amorphous Si3N4 surface with 4.3 NH2 nm⁻² and 4.3 NH nm⁻², reaction N-H* + MoO2(acac)2 → N-MoO2(acac)* + Hacac (MoO2(acac)2 = bis(acetylacetonato)dioxomolybdenum) at a full inhibitor layer of acetylacetone (enol) (bound by Hacac + NH2* → C5H7O2* + NH3; 3.4 per nm²), 1.16 nm² surface unit cell, gas-phase pressure of 10 Pa / transition-state theory on optB88-vdW//r2SCAN+rVV10 (remark: not checked against measurements; crowded by its periodic images; from a constrained structure, not a true saddle; its edge-sharing tetrahedra may be unusually reactive; one patch of a glass that a learned potential made; the slab has a lower form; with estimated vibrations) / activation energy of the reaction from the adsorbed state, from the local Arrhenius slope at 250 °C: 4.65 eV / base-10 logarithm of the unimolecular rate constant from the adsorbed state in s⁻¹ at 250 °C: -33.2
bimolecular gas-phase addition step H2 + VOCl3 → VH(OH)Cl3 / PW6B95-D3(BJ)//ωB97X-D3(BJ) (remark: not checked against measurements) / enthalpy of the singlet transition state relative to the separated reactants at 298 K: 193.2 kJ mol⁻¹
YAG (YAG) in Ia-3d, cubic, C-on-O substitution / G0W0 from r2SCAN + r2SCAN relaxation energies (remark: the host's gap may be too narrow; not converged with the cell's size; not checked against measurements) / ε(-2/-1) − E_v: 5.60 eV
(0001)-oriented wurtzite Al0.67Sc0.33N between shorted (111)-oriented platinum electrodes, 8 cation planes thick, ordered alloy with zigzag chains of the rarer cation, fcc Pt strained to fit the film, abrupt single-domain model, with 2/3 N added for each outermost cation at its top interface, at the bottom electrode / LDA on r2SCAN+rVV10 geometries (remark: the same calculation in r2SCAN+rVV10 missed its lab check; an electrode reconstructed; includes any change in the interface's bonding) / change in the interfacial barrier E_C − E_F on ferroelectric switching (P away from minus toward the electrode): -0.29 eV
Cu atom dissolved interstitially in amorphous HfO2, ensemble mean over amorphous models, lowest-energy site in each / PBEsol on r2SCAN geometries (remark: not checked against measurements; a learned potential made the glass; charge or spin leaves the guest in some cells) / ε(-1/+1) − E_v: 3.05 eV
α-cristobalite SiO2(101) with 4.9 single silanols per nm², etch step (*O)3Si(OH) + H2O(g) + H2O(g) → (*O)2Si(OH)2 + *OH + H2O(g) (H2O breaking the Si-O back bond, with a second H2O as the proton's relay), 1.63 nm² cell / r2SCAN+rVV10 / length of the newly formed Si-O bond in the product: 1.64 Å / length of the newly formed O-H bond in the product: 0.97 Å
LaF3(0001) facet, reaction La* + 3 F* + 3 HNMe2(g) → La vacancy + La(NMe2)3(g) + 3 HF(g) at a top La atom (originally bonded to 9 F), 1.33 nm² supercell / r2SCAN+rVV10 (remark: this method missed its lab check on which materials etch) / net reaction energy per atom removed: 10.87 eV
PtSi in Pnma, free-standing 0.74 nm diameter [100] nanowire, 16 atoms per repeat, as Pt8Si8, 300 K, current along the wire / PBEsol on rescaled r2SCAN geometries (remark: not checked against measurements; partly reconstructed from the ideal cut) / ballistic conductance at E − E_F = -0.2 eV: 2.37 G₀ / ballistic conductance at E − E_F = -0.1 eV: 1.70 G₀ / ballistic conductance at E − E_F = +0.1 eV: 2.18 G₀ / ballistic conductance at E − E_F = +0.2 eV: 2.24 G₀
Rh(111) with 1.0 Br/nm² on the terrace, etch step *Rh + *Br → RhBr(g) (the Rh is an adatom, and takes Br from the terrace), 0.99 nm² supercell / r2SCAN+rVV10 (remark: not checked against measurements; r2SCAN+rVV10's magnetism here may be an artefact; the open-shell product is less sure) / effective barrier including desorption, defined as the largest rise from any state to a later state: 4.40 eV
MoF4 adsorbed on Si-terminated hexagonal MoSi2(10-11) / detailed balance with unit sticking on optB88-vdW//rev-vdW-DF2 (remark: the same calculation in rev-vdW-DF2 missed its lab check on binding energies; the surface itself rearranges) / log10(k_des/s⁻¹) at 200 °C: -8.5 / log10(k_des/s⁻¹) at 300 °C: -3.6 / log10(k_des/s⁻¹) at 400 °C: -0.2
O-site vacancy in a low-density amorphous InGaZnO4 model (4.75 g/cm³), independent structural model 3 with 168 atoms / DD-PBE0 (remark: a learned potential made the glass; not checked against measurements) / E_m (long-range, from the deepest site), q = +2: 1.62 eV
Ge(001) 2×1 surface without co-adsorbates, reaction Br* + H* → HBr(g) (recombinative desorption) at neighbouring atoms of two dimers in one row (Ge-Br and Ge-H), 2.56 nm² supercell / r2SCAN+rVV10 / ΔE_ZPE of the reaction, with the products at infinite separation: -0.06 eV
amorphous Al2O3 film surface with an areal OH density of 7.2/nm², reaction O-[C4H12NSi]* + MoCl5 → O-MoCl4* + [C4H12NSi]Cl at a full inhibitor layer of bis(dimethylamino)dimethylsilane (bound by SiMe2(NMe2)2 + H* → SiC4H12N* + C2H7N; 1.8 per nm²), less one molecule per cell,, 1.11 nm² surface unit cell, gas-phase pressure of 10 Pa / transition-state theory on r2SCAN+rVV10 (remark: not checked against measurements; an unconfirmed saddle; one patch of a glass that a learned potential made; other bonds change too; the slab has a lower form; with estimated vibrations) / log10 of the prefactor of the reaction from the adsorbed state in s⁻¹ at 400 °C: 13.2 / base-10 logarithm of the unimolecular rate constant from the adsorbed state in s⁻¹ at 400 °C: 6.2
wurtzite GaN with Lu on 8.33% of the cation sites, (0001) film at 0% biaxial strain, one quasi-random Ga44Lu4N48 cell / r2SCAN (remark: not checked against measurements) / k_t²: 2.7 %
Ca-doped polar orthorhombic Hf0.5Zr0.5O2 (Pca2₁) with Ca on 3.12% of cation sites and charge-compensating vacancies on 1.56% of O sites, Zr16Hf15CaO63 SQS (one configuration), (111) film, in-plane strain +3% biaxial, single domain, long axis labelled 1, polarization axis labelled 3 with its sense taken from the fluorite parent / r2SCAN+rVV10 (remark: not checked against measurements) / C11: 242 GPa / C22: 363 GPa / C33: 368 GPa / C23: 109 GPa / C13: 62 GPa / C12: 86 GPa
gaseous dicobalt hexacarbonyl tert-butylacetylene (CCTBA), C atom (bonded to O and Co; one of 6 alike), free molecule / PBEsol ΔSCF on r2SCAN+rVV10 geometries / C 1s CEBE (vs. vacuum, calibrated to one measured line): 293.17 eV / C 1s chemical shift referenced to the carbon atom bonded to 4 H in the free CH4 molecule: 2.33 eV